{"formula": "rhombohedral CuGePS", "sg": "No. 160", "case": "(11-20)-oriented surface, thickness t = 5.6 Å", "xc": "SOGGA", "average DOS within approximately ±0.2 eV of the Fermi level [states/eV per atom]": 0.369}
{"formula": "MgScNi", "case": "slab model of the (001) surface, ~8 Å thick, indexed on the ordered crystal's axes, outermost Mg replaced by Cd", "xc": "r2SCAN", "average DOS within approximately ±0.2 eV of the Fermi level [states/eV per atom]": 0.821}